Simulation summary

Compound & Symmetry & Case & Functional & Remark & Result \\
\hline
CdZn$_3$SeTe$_3$ & Amm2, No. 38 & +1% biaxial (010) strain at constant perpendicular cell length & GGA-PBEsol & - & lowest ω$_{opt}$(Γ) (< 0 if imaginary) 38.75 1/cm \\
Nd$_2$Ni$_2$GeSi & P-6m2, No. 187 & - & GGA-PBEsol & doubtful & magnetic moment per atom 1.1 μB per atom \\
Mg$_3$Cd$_3$Se$_2$Te$_4$ & P3m1, No. 156 & - & GGA-PBEsol & - & lowest ω$_{opt}$(Γ) (< 0 if imaginary) 20.12 1/cm \\
AgCu$_4$Al$_3$ & P3m1, No. 156 & - & MACE-MPA-0 (machine-learned potential) & - & lowest ω$_{opt}$(Γ) (< 0 if imaginary) 37.77 1/cm \\
Ga$_3$NPSb & P3m1, No. 156 & under +0.75% shear between [0001] and [11-20] & PET-OMat-S (machine-learned potential) & - & lowest ω$_{opt}$(Γ) (< 0 if imaginary) 43.43 1/cm \\
In$_2$GaAl$_3$P$_6$ & P3m1, No. 156 & - & GGA-PBEsol & - & calculated bandgap 1.1 eV \\
YAlCO & R-3m, No. 166 & - & HSE & - & ρ 4.502 g/cm³; nearest-neighbor distance averaged over all atoms 2.035 Å; lattice parameter a 3.452 Å; cell length c 30.85 Å; average Y-site bond length (6 nearest neighbors) 2.403 Å \\
BeS & Fm-3m & - & r²SCAN & - & atomic volume 12 Å3/atom \\
BaInGa2Ge & Imm2 & - & GGA-PBEsol & - & bulk modulus B 51 GPa \\
TlAuI$_2$ & C2/m, No. 12 & - & GGA-PBEsol & - & bulk modulus B 10 GPa \\
CsRbCa$_2$Sb$_2$ & P4mm, No. 99 & - & DFT-LDA & - & average high-frequency dielectric constant 6.464; orientationally averaged refractive index in the long-wavelength limit 2.542; signed birefringence (n$_ε$ − n$_ω$) -0.101 \\
MnReIr10 & C2/m & - & optPBE-vdW & - & density of states within about 0.4 eV of the Fermi energy 0.915 states/eV per atom; spin polarization near the Fermi level 15.49 %; maximum atom-resolved spin moment 2.655 μ_B \\
LuHBr2 & P63/mmc & - & rVV10 & - & E$_f$ -1.7 eV atom⁻¹ \\
NbIrNiAl & F-43m, No. 216 & - & r²SCAN & - & E$_f$ -0.6 eV atom⁻¹ \\
SnGe & P3m1, No. 156 & (11-20) in-plane biaxial strain of +1.5% & GFN1-xTB (tight binding) & - & atomic volume 29 Å3/atom \\
CsKAuP & P21/m & at 1 GPa & GGA-PBEsol & - & calculated lowest direct band-gap energy E$_{dir}$ 0.752 eV \\
NaBTiO$_4$ & I-4, No. 82 & - & HISS & doubtful & harmonic mean of the directional hole effective masses 3.176 m_0 \\
Cd$_3$Hg$_2$S$_4$Te & Imm2, No. 44 & external pressure of 2 GPa & r²SCAN50 & - & calculated lowest direct band-gap energy E$_{dir}$ 3.052 eV \\
HgMn$_3$S$_2$Te$_2$ & R3m, No. 160 & - & r²SCAN+rVV10 & not the ground state & magnetic moment per atom 1.9 μB per atom \\
strontium aluminum tantalate (Sr$_2$AlTaO$_6$) & Fm-3m, No. 225 & cell parameters taken from Ba$_2$AlTaO$_6$ & GGA-PBEsol & - & calculated bandgap 3.6 eV \\
Ta$_3$Mo$_3$Al$_2$C$_4$ & P3m1, No. 156 & - & MS1 & - & density of states within about 0.4 eV of the Fermi energy 0.555 states/eV per atom \\
YHgO$_6$I & P312, No. 149 & cell parameters taken from AcHgO$_6$I & GGA-PBEsol & without LO-TO splitting & top zone-centre optical mode 609 1/cm \\
MgCu$_2$Cd & Fm-3m, No. 225 & cell parameters taken from MgCu$_2$In & mBEEF & - & calculated bandgap 0.0 eV \\
KSbTe2 & R-3m & - & GGA-PBEsol & - & calculated lowest direct band-gap energy E$_{dir}$ 1.200 eV \\